With HSE06 on r2SCAN geometries, we obtain for an O atom (bonded to 1 In, 1 Ga and 1 Zn at 1.87 to 2.06 Å) in melt-quenched amorphous InGaZnO$_4$ (quench rate 3 K/ps) (quenched structure 3, no defects) (remark: such values missed their lab check; a learned potential made the glass) an electric quadrupole coupling constant C_Q of the O-17 nucleus of 4.58 MHz.